- a single W adatom on Pt(100): r2SCAN+rVV10 (remark: a lower site may have been missed; the adatom is metastable, as it's lower once it enters or rearranges the surface) energy change on exchange with a surface atom -0.921 eV